Calculated properties

[HSE06] Sc4As3Se (space group #221): Poisson's ratio (Hill average) = 0.223, longitudinal speed of sound in a polycrystal = 6.012 km/s, transverse speed of sound in a polycrystal = 3.588 km/s, elastic Debye temperature = 433.4 K
[r2SCAN] rock-salt cadmium(II) telluride: Poisson's ratio (Hill average) = 0.317, longitudinal speed of sound in a polycrystal = 3.445 km/s, transverse speed of sound in a polycrystal = 1.784 km/s, elastic Debye temperature = 195.3 K [experimental value: CdTe (zincblende, F-43m): Poisson's ratio = 0.41, longitudinal speed of sound = 3.4 km/s (300 K), transverse speed of sound = 1.7 km/s (300 K), Debye temperature = 160 K (calorimetric, low-temperature limit)]
[HSE06] A15 W3Si (space group #223): Poisson's ratio (Hill average) = 0.280, longitudinal speed of sound in a polycrystal = 5.626 km/s, transverse speed of sound in a polycrystal = 3.111 km/s, elastic Debye temperature = 421.0 K
[r2SCAN] GdY3Sc4O12 (space group #6): Poisson's ratio (Hill average) = 0.285, longitudinal speed of sound in a polycrystal = 7.440 km/s, transverse speed of sound in a polycrystal = 4.077 km/s, elastic Debye temperature = 586.1 K
[r2SCAN] ZrScCo4Al2 (space group #123): Poisson's ratio (Hill average) = 0.276, longitudinal speed of sound in a polycrystal = 6.149 km/s, transverse speed of sound in a polycrystal = 3.420 km/s, elastic Debye temperature = 474.5 K
[r2SCAN] Fe6NiPtN2 (space group #225) (remark: doubtful: two programs disagree under PBEsol): Poisson's ratio (Hill average) = 0.364, longitudinal speed of sound in a polycrystal = 5.680 km/s
[r2SCAN] ordered MnAl2.5Ga0.5 (space group #65): Poisson's ratio (Hill average) = 0.209, longitudinal speed of sound in a polycrystal = 6.747 km/s, transverse speed of sound in a polycrystal = 4.094 km/s, elastic Debye temperature = 559.1 K
[HSE06] Be3Mn4Si3O12Se (space group P-43n) (remark: not the ground state): Poisson's ratio (Hill average) = 0.326, longitudinal speed of sound in a polycrystal = 7.378 km/s, transverse speed of sound in a polycrystal = 3.749 km/s, elastic Debye temperature = 537.0 K
[LDA] NaHgPbSb (space group #216): Poisson's ratio (Hill average) = 0.397
[PET-OMat-S (machine-learned potential)] Y2Ir6B (space group #225): Poisson's ratio (Hill average) = 0.281, longitudinal speed of sound in a polycrystal = 4.846 km/s, transverse speed of sound in a polycrystal = 2.672 km/s, elastic Debye temperature = 354.9 K
[r2SCAN] chalcopyrite silver thioaluminate (remark: doubtful): Poisson's ratio (Hill average) = 0.368, transverse speed of sound in a polycrystal = 2.293 km/s, elastic Debye temperature = 278.1 K
[PBEsol] Rb2PoBr6 (space group #225): Poisson's ratio (Hill average) = 0.287, longitudinal speed of sound in a polycrystal = 2.149 km/s, transverse speed of sound in a polycrystal = 1.173 km/s, elastic Debye temperature = 118.9 K
[PBEsol] ordered Pd3Al0.5In0.5 (space group #225): Poisson's ratio (Hill average) = 0.366, longitudinal speed of sound in a polycrystal = 4.838 km/s, transverse speed of sound in a polycrystal = 2.226 km/s, elastic Debye temperature = 302.9 K
[PBEsol] Nb2TiVS5O3 (space group #8): Poisson's ratio (Hill average) = 0.311, longitudinal speed of sound in a polycrystal = 6.156 km/s, transverse speed of sound in a polycrystal = 3.224 km/s, elastic Debye temperature = 424.3 K
[r2SCAN] Sr2IrBiO6 (space group #2) (remark: not the ground state; doubtful): Poisson's ratio (Hill average) = 0.376, longitudinal speed of sound in a polycrystal = 4.823 km/s, transverse speed of sound in a polycrystal = 2.153 km/s, elastic Debye temperature = 297.7 K
[r2SCAN] HfTi3Mn3Ir (space group #47) (remark: doubtful): Poisson's ratio (Hill average) = 0.286, longitudinal speed of sound in a polycrystal = 5.118 km/s, transverse speed of sound in a polycrystal = 2.804 km/s, elastic Debye temperature = 383.4 K